Computed values

cubic intermetallic Mo$_{3}$Al (space group No. 223), migration of the P interstitial, highest saddle point for 3D diffusion, P coordinated by 6 Mo and 1 Al, host Mo displaced from lattice sites
functional: DFT-r2SCAN
vibrational energy ħω of P in the fixed host (lower of two modes across the path): 39 meV
vibrational energy ħω of P in the fixed host (higher of two modes across the path): 76 meV